Calculated properties

Formula, Space group, System, Functional, Result
WCoGe2Si2, P4/mmm, -, WC, electronic DOS in a window of about ±0.4 eV centered on the Fermi energy 0.365 states/eV per atom
tetragonal Ag2CaSi2, "I4/mmm, tetragonal", "neutral calcium vacancy, 25-atom cell", HSE06 hybrid DFT, electronic DOS in a window of about ±0.4 eV centered on the Fermi energy 0.304 states/eV per atom
orthorhombic Ge11Sn, "C222, orthorhombic", "neutral germanium vacancy (site 2 of 5), 24-atom cell", DFT (PBEsol), electronic DOS in a window of about ±0.4 eV centered on the Fermi energy 0.257 states/eV per atom
MgScNi4, F-43m, "neutral Sc-on-Mg antisite, 24-atom cell", HSE06 hybrid DFT, electronic DOS in a window of about ±0.4 eV centered on the Fermi energy 0.470 states/eV per atom
monoclinic CoCu3Sn6, "P2_1/c, monoclinic", -, optPBE-vdW, electronic DOS in a window of about ±0.4 eV centered on the Fermi energy 0.479 states/eV per atom
UNi2, P63/mmc, "neutral Ni vacancy (site 2 of 2), 36-atom cell", DFT (PBEsol), electronic DOS in a window of about ±0.4 eV centered on the Fermi energy 1.823 states/eV per atom; spin polarization ratio near the Fermi energy 22.34 %; cell spin magnetic moment 14.39 μ_B; highest spin moment of any atom 1.061 μ_B
cubic InPd, "Pm-3m, cubic", -, rev-vdW-DF2, electronic DOS in a window of about ±0.4 eV centered on the Fermi energy 0.380 states/eV per atom
triclinic NbS5SeSn2, "P1, triclinic", -, r²SCAN+D3(BJ), electronic DOS in a window of about ±0.4 eV centered on the Fermi energy 0.240 states/eV per atom
tetragonal AuCu2Pd5, "I4/mmm, tetragonal", "nickel-on-copper substitution, 1 in 8", r²SCAN+rVV10, electronic DOS in a window of about ±0.4 eV centered on the Fermi energy 0.848 states/eV per atom; spin polarization ratio near the Fermi energy -9.08 %; highest spin moment of any atom 1.147 μ_B
rhombohedral AuBiMg2Pd4, "R-3m, rhombohedral", "neutral magnesium antisite on the bismuth site, 32-atom cell", vdW-DF-cx, electronic DOS in a window of about ±0.4 eV centered on the Fermi energy 0.403 states/eV per atom
tetragonal GaPt6Ti, "P4/mmm, tetragonal", -, HSE06 hybrid DFT, electronic DOS in a window of about ±0.4 eV centered on the Fermi energy 0.389 states/eV per atom
Ti3Mo2Si3C8, P3m1, "Ga substituting for Si (site 1 of 3), 16.7% Ga", DFT (PBEsol), electronic DOS in a window of about ±0.4 eV centered on the Fermi energy 0.342 states/eV per atom